First-principles data

Q: What does r2SCAN+rVV10 on rev-vdW-DF2 geometries give for an ordered monolayer of the alkene C4H8 (Ge-H* + R-CH=CH2 → Ge-CH2CH2R*, R = ethyl) on H-terminated Ge(100)-(2×1) (one H per dimer atom) (coverage 3.13 molecules nm⁻², 1 per surface cell) (remark: not checked against measurements)?
A: The grafting energy per molecule from the vapour onto the ungrafted surface (favourable when negative) is -1.60 eV.

Task: estimate the harmonic transition-state theory on rev-vdW-DF2 result for the reaction SiH2OC(CF3)(CHC(CF3)(O))* → hfac* + SiH2* on Rh(111) (hfac: hexafluoroacetylacetonate) (remark: this method missed its lab check on barriers; a bond is so stretched that an adsorbate may be little more than its pieces; only an estimate, as no saddle converged; a reactant or product has no intact minimum).
Answer: log10 of the backward rate constant in site⁻¹ s⁻¹ at 300 °C and unit coverages 3.2